* α-cristobalite SiO2(101) with 2.4 OSiMe3 and 2.4 OH per nm², F atom (in F2Si; bonded to Si; one of 2 alike) of reacted SiF2 (turned into CH3F2Si (with CH3 from the slab, on Si)), coverage 0.61 per nm²: r2SCAN ΔSCF on r2SCAN+rVV10 geometries (remark: its lab check passed, but had no case like this; one of several forms of this termination; other products may be lower) E$_B$(F 1s) (adsorbate-free surface E$_{vac}$ = 0, calibrated to one experimental line) 691.35 eV